Crystal & Case & Functional & Remark & Result \\
\hline
an isolated pair of neutral La and Pt atoms & lowest electronic state found, relative to the separate atoms & scalar-relativistic ωB97M-V & not checked against measurements & interatomic potential energy U(r) at r = 0.9 Å 537.3 eV; interatomic potential energy U(r) at r = 1 Å 329.8 eV; interatomic potential energy U(r) at r = 1.1 Å 202.7 eV \\
neutral Sr atom interacting with a neutral Zr atom in vacuum & lowest electronic state found, relative to the separated-atom limit & scalar-relativistic ωB97M-V & not checked against measurements & interatomic potential energy U(r) at r = 0.7 Å 755.6 eV; interatomic potential energy U(r) at r = 0.8 Å 479.6 eV; interatomic potential energy U(r) at r = 0.9 Å 312.1 eV; interatomic potential energy U(r) at r = 1 Å 205.6 eV; interatomic potential energy U(r) at r = 1.1 Å 137.3 eV; interatomic potential energy U(r) at r = 1.2 Å 92.05 eV \\
an isolated pair of neutral V and Cu atoms & lowest electronic state found, relative to the separate atoms & scalar-relativistic PBE0 & not checked against measurements & interatomic potential energy U(r) at r = 1.1 Å 44.70 eV; interatomic potential energy U(r) at r = 1.2 Å 27.54 eV; interatomic potential energy U(r) at r = 1.3 Å 17.04 eV; interatomic potential energy U(r) at r = 1.4 Å 10.55 eV; interatomic potential energy U(r) at r = 1.5 Å 6.461 eV; interatomic potential energy U(r) at r = 1.6 Å 3.815 eV \\
an isolated pair of neutral Cr and Zr atoms & lowest electronic state found, relative to the separate atoms & scalar-relativistic r2SCAN & not checked against measurements & interatomic potential energy U(r) at r = 0.6 Å 902.7 eV; interatomic potential energy U(r) at r = 0.7 Å 525.6 eV; interatomic potential energy U(r) at r = 0.8 Å 298.7 eV \\
neutral La atom interacting with a neutral Ta atom in vacuum & lowest electronic state found, relative to the separated-atom limit & scalar-relativistic ωB97M-V & not checked against measurements; lacks spin-orbit coupling, which matters here & interatomic potential energy U(r) at r = 1.8 Å 5.231 eV; interatomic potential energy U(r) at r = 2 Å -0.195 eV; interatomic potential energy U(r) at r = 2.2 Å -2.109 eV \\
an isolated pair of neutral Ca and Sn atoms & lowest electronic state found, relative to the separate atoms & scalar-relativistic LDA & not checked against measurements & interatomic potential energy U(r) at r = 0.25 Å 10293.9 eV; interatomic potential energy U(r) at r = 0.3 Å 6771.2 eV; interatomic potential energy U(r) at r = 0.35 Å 4562.4 eV; interatomic potential energy U(r) at r = 0.4 Å 3201.0 eV; interatomic potential energy U(r) at r = 0.45 Å 2320.8 eV; interatomic potential energy U(r) at r = 0.5 Å 1732.8 eV \\
neutral F atom interacting with a neutral Fe atom in vacuum & lowest electronic state found, relative to the separated-atom limit & scalar-relativistic MP2 & not checked against measurements & interatomic potential energy U(r) at r = 1.5 Å -3.416 eV \\
neutral Cl atom interacting with a neutral Lu atom in vacuum & lowest electronic state found, relative to the separated-atom limit & scalar-relativistic CCSD(T) & not checked against measurements; less sure, as one determinant describes the pair poorly & interatomic potential energy U(r) at r = 1 Å 127.8 eV; interatomic potential energy U(r) at r = 1.1 Å 82.92 eV \\
an isolated pair of neutral Ar and Hf atoms & lowest electronic state found, relative to the separate atoms & scalar-relativistic CCSD(T) & not checked against measurements; lacks spin-orbit coupling, which matters here & interatomic potential energy U(r) at r = 1.6 Å 14.76 eV; interatomic potential energy U(r) at r = 1.8 Å 7.089 eV; interatomic potential energy U(r) at r = 2 Å 3.426 eV; interatomic potential energy U(r) at r = 2.2 Å 1.718 eV; interatomic potential energy U(r) at r = 2.4 Å 0.941 eV; interatomic potential energy U(r) at r = 2.6 Å 0.549 eV \\
neutral He atom interacting with a neutral Ag atom in vacuum & lowest electronic state found, relative to the separated-atom limit & scalar-relativistic PBE0 & not checked against measurements & interatomic potential energy U(r) at r = 0.3 Å 829.1 eV; interatomic potential energy U(r) at r = 0.35 Å 572.9 eV; interatomic potential energy U(r) at r = 0.4 Å 402.5 eV; interatomic potential energy U(r) at r = 0.45 Å 288.1 eV; interatomic potential energy U(r) at r = 0.5 Å 210.3 eV; interatomic potential energy U(r) at r = 0.6 Å 118.4 eV \\
neutral C atom interacting with a neutral V atom in vacuum & lowest electronic state found, relative to the separated-atom limit & scalar-relativistic CCSD(T) & not checked against measurements & interatomic potential energy U(r) at r = 1.4 Å -2.697 eV \\
neutral O atom interacting with a neutral Kr atom in vacuum & lowest electronic state found, relative to the separated-atom limit & scalar-relativistic MP2 & not checked against measurements & interatomic potential energy U(r) at r = 1 Å 42.56 eV; interatomic potential energy U(r) at r = 1.1 Å 24.41 eV; interatomic potential energy U(r) at r = 1.2 Å 13.92 eV; interatomic potential energy U(r) at r = 1.3 Å 7.903 eV; interatomic potential energy U(r) at r = 1.4 Å 4.506 eV; interatomic potential energy U(r) at r = 1.5 Å 2.655 eV \\
neutral Ag atom interacting with a neutral Hf atom in vacuum & lowest electronic state found, relative to the separated-atom limit & scalar-relativistic LDA & not checked against measurements & interatomic potential energy U(r) at r = 0.4 Å 7598.3 eV; interatomic potential energy U(r) at r = 0.45 Å 5254.7 eV; interatomic potential energy U(r) at r = 0.5 Å 3694.7 eV; interatomic potential energy U(r) at r = 0.6 Å 1973.5 eV; interatomic potential energy U(r) at r = 0.7 Å 1122.4 eV; interatomic potential energy U(r) at r = 0.8 Å 651.8 eV \\
neutral Ar atom interacting with a neutral Fe atom in vacuum & lowest electronic state found, relative to the separated-atom limit & scalar-relativistic PBE0 & not checked against measurements & interatomic potential energy U(r) at r = 1.1 Å 45.55 eV; interatomic potential energy U(r) at r = 1.2 Å 30.56 eV; interatomic potential energy U(r) at r = 1.3 Å 20.53 eV; interatomic potential energy U(r) at r = 1.4 Å 13.85 eV; interatomic potential energy U(r) at r = 1.5 Å 9.447 eV; interatomic potential energy U(r) at r = 1.6 Å 6.549 eV \\
neutral Br atom interacting with a neutral Sr atom in vacuum & lowest electronic state found, relative to the separated-atom limit & scalar-relativistic CCSD(T) & not checked against measurements & interatomic potential energy U(r) at r = 1.4 Å 41.91 eV; interatomic potential energy U(r) at r = 1.5 Å 29.43 eV; interatomic potential energy U(r) at r = 1.6 Å 19.93 eV; interatomic potential energy U(r) at r = 1.8 Å 8.071 eV; interatomic potential energy U(r) at r = 2 Å 1.797 eV; interatomic potential energy U(r) at r = 2.2 Å -1.406 eV \\
an isolated pair of neutral Ni and La atoms & lowest electronic state found, relative to the separate atoms & scalar-relativistic Hartree-Fock & not checked against measurements & interatomic potential energy U(r) at r = 0.7 Å 711.5 eV; interatomic potential energy U(r) at r = 0.8 Å 420.5 eV; interatomic potential energy U(r) at r = 0.9 Å 248.9 eV; interatomic potential energy U(r) at r = 1 Å 149.3 eV; interatomic potential energy U(r) at r = 1.1 Å 91.81 eV; interatomic potential energy U(r) at r = 1.2 Å 57.82 eV \\
neutral K atom interacting with a neutral Hg atom in vacuum & lowest electronic state found, relative to the separated-atom limit & scalar-relativistic CCSD(T) & not checked against measurements & interatomic potential energy U(r) at r = 1 Å 170.2 eV; interatomic potential energy U(r) at r = 1.1 Å 113.2 eV; interatomic potential energy U(r) at r = 1.2 Å 76.78 eV; interatomic potential energy U(r) at r = 1.3 Å 52.85 eV; interatomic potential energy U(r) at r = 1.4 Å 36.88 eV; interatomic potential energy U(r) at r = 1.5 Å 26.12 eV \\
an isolated pair of neutral Ar and Sb atoms & lowest electronic state found, relative to the separate atoms & scalar-relativistic PBE0 & not checked against measurements & interatomic potential energy U(r) at r = 1.2 Å 77.09 eV; interatomic potential energy U(r) at r = 1.3 Å 53.28 eV; interatomic potential energy U(r) at r = 1.4 Å 36.68 eV; interatomic potential energy U(r) at r = 1.5 Å 25.25 eV; interatomic potential energy U(r) at r = 1.6 Å 17.46 eV; interatomic potential energy U(r) at r = 1.8 Å 8.598 eV \\
neutral P atom interacting with a neutral Ir atom in vacuum & lowest electronic state found, relative to the separated-atom limit & scalar-relativistic Hartree-Fock & not checked against measurements; lacks spin-orbit coupling, which matters here & interatomic potential energy U(r) at r = 1.5 Å 10.10 eV; interatomic potential energy U(r) at r = 1.6 Å 5.490 eV; interatomic potential energy U(r) at r = 1.8 Å 1.284 eV; interatomic potential energy U(r) at r = 2 Å -0.303 eV \\
neutral Os atom interacting with a neutral Pt atom in vacuum & lowest electronic state found, relative to the separated-atom limit & scalar-relativistic Hartree-Fock & not checked against measurements & interatomic potential energy U(r) at r = 0.45 Å 7780.0 eV; interatomic potential energy U(r) at r = 0.5 Å 5434.2 eV; interatomic potential energy U(r) at r = 0.6 Å 2768.7 eV; interatomic potential energy U(r) at r = 0.7 Å 1526.3 eV; interatomic potential energy U(r) at r = 0.8 Å 877.4 eV; interatomic potential energy U(r) at r = 0.9 Å 518.5 eV \\
neutral Be atom interacting with a neutral Cr atom in vacuum & lowest electronic state found, relative to the separated-atom limit & scalar-relativistic ωB97M-V & not checked against measurements & interatomic potential energy U(r) at r = 1.3 Å 6.560 eV; interatomic potential energy U(r) at r = 1.4 Å 4.800 eV; interatomic potential energy U(r) at r = 1.5 Å 3.470 eV; interatomic potential energy U(r) at r = 1.6 Å 2.524 eV; interatomic potential energy U(r) at r = 1.8 Å 0.792 eV; interatomic potential energy U(r) at r = 2 Å -0.068 eV \\
an isolated pair of neutral He and W atoms & lowest electronic state found, relative to the separate atoms & scalar-relativistic Hartree-Fock & not checked against measurements; lacks spin-orbit coupling, which matters here & interatomic potential energy U(r) at r = 1.2 Å 9.883 eV; interatomic potential energy U(r) at r = 1.3 Å 6.643 eV; interatomic potential energy U(r) at r = 1.4 Å 4.456 eV; interatomic potential energy U(r) at r = 1.5 Å 3.058 eV; interatomic potential energy U(r) at r = 1.6 Å 2.164 eV; interatomic potential energy U(r) at r = 1.8 Å 1.201 eV \\
neutral Be atom interacting with a neutral W atom in vacuum & lowest electronic state found, relative to the separated-atom limit & scalar-relativistic PBE0 & not checked against measurements; lacks spin-orbit coupling, which matters here & interatomic potential energy U(r) at r = 1.3 Å 10.04 eV; interatomic potential energy U(r) at r = 1.4 Å 6.573 eV; interatomic potential energy U(r) at r = 1.5 Å 4.244 eV; interatomic potential energy U(r) at r = 1.6 Å 2.672 eV; interatomic potential energy U(r) at r = 1.8 Å 0.574 eV; interatomic potential energy U(r) at r = 2 Å -0.818 eV \\
neutral F atom interacting with a neutral Kr atom in vacuum & lowest electronic state found, relative to the separated-atom limit & scalar-relativistic ωB97M-V & not checked against measurements & interatomic potential energy U(r) at r = 1 Å 49.26 eV; interatomic potential energy U(r) at r = 1.1 Å 30.30 eV; interatomic potential energy U(r) at r = 1.2 Å 19.12 eV; interatomic potential energy U(r) at r = 1.3 Å 12.33 eV; interatomic potential energy U(r) at r = 1.4 Å 8.031 eV; interatomic potential energy U(r) at r = 1.5 Å 5.205 eV \\
neutral Xe atom interacting with a neutral Tl atom in vacuum & lowest electronic state found, relative to the separated-atom limit & scalar-relativistic Hartree-Fock & not checked against measurements; lacks spin-orbit coupling, which matters here & interatomic potential energy U(r) at r = 1.2 Å 167.5 eV; interatomic potential energy U(r) at r = 1.3 Å 113.1 eV; interatomic potential energy U(r) at r = 1.4 Å 77.99 eV; interatomic potential energy U(r) at r = 1.5 Å 54.69 eV; interatomic potential energy U(r) at r = 1.6 Å 38.91 eV; interatomic potential energy U(r) at r = 1.8 Å 20.35 eV \\
an isolated pair of neutral Xe and Bi atoms & lowest electronic state found, relative to the separate atoms & scalar-relativistic CCSD(T) & not checked against measurements; lacks spin-orbit coupling, which matters here & interatomic potential energy U(r) at r = 3.25 Å 0.449 eV; interatomic potential energy U(r) at r = 3.5 Å 0.202 eV; interatomic potential energy U(r) at r = 3.75 Å 0.080 eV; interatomic potential energy U(r) at r = 4 Å 0.022 eV \\
an isolated pair of neutral Br and Sn atoms & lowest electronic state found, relative to the separate atoms & scalar-relativistic PBE0 & not checked against measurements & interatomic potential energy U(r) at r = 2.2 Å -2.740 eV \\
neutral Au atom interacting with a neutral Tl atom in vacuum & lowest electronic state found, relative to the separated-atom limit & scalar-relativistic MP2 & not checked against measurements & interatomic potential energy U(r) at r = 0.45 Å 8305.6 eV; interatomic potential energy U(r) at r = 0.9 Å 622.9 eV; interatomic potential energy U(r) at r = 1 Å 393.2 eV; interatomic potential energy U(r) at r = 1.1 Å 253.3 eV \\
an isolated pair of neutral Ni and Hf atoms & lowest electronic state found, relative to the separate atoms & scalar-relativistic LDA & not checked against measurements; lacks spin-orbit coupling, which matters here & interatomic potential energy U(r) at r = 1 Å 126.4 eV; interatomic potential energy U(r) at r = 1.1 Å 73.54 eV; interatomic potential energy U(r) at r = 1.2 Å 41.90 eV; interatomic potential energy U(r) at r = 1.3 Å 22.87 eV; interatomic potential energy U(r) at r = 1.4 Å 11.38 eV; interatomic potential energy U(r) at r = 1.5 Å 4.522 eV \\
neutral Al atom interacting with a neutral Cr atom in vacuum & lowest electronic state found, relative to the separated-atom limit & scalar-relativistic PBE0 & not checked against measurements & interatomic potential energy U(r) at r = 0.45 Å 892.7 eV; interatomic potential energy U(r) at r = 0.5 Å 658.9 eV; interatomic potential energy U(r) at r = 0.6 Å 388.1 eV; interatomic potential energy U(r) at r = 0.7 Å 247.5 eV; interatomic potential energy U(r) at r = 0.8 Å 161.9 eV; interatomic potential energy U(r) at r = 0.9 Å 103.8 eV \\
neutral Ca atom interacting with a neutral Mn atom in vacuum & lowest electronic state found, relative to the separated-atom limit & scalar-relativistic LDA & not checked against measurements & interatomic potential energy U(r) at r = 1.8 Å 0.297 eV; interatomic potential energy U(r) at r = 2 Å -0.201 eV; interatomic potential energy U(r) at r = 2.2 Å -0.324 eV; interatomic potential energy U(r) at r = 2.4 Å -0.258 eV; interatomic potential energy U(r) at r = 2.6 Å -0.494 eV; interatomic potential energy U(r) at r = 2.8 Å -0.542 eV \\
neutral Lu atom interacting with a neutral Ir atom in vacuum & lowest electronic state found, relative to the separated-atom limit & scalar-relativistic MP2 & not checked against measurements; less sure, as one determinant describes the pair poorly & interatomic potential energy U(r) at r = 0.9 Å 450.0 eV \\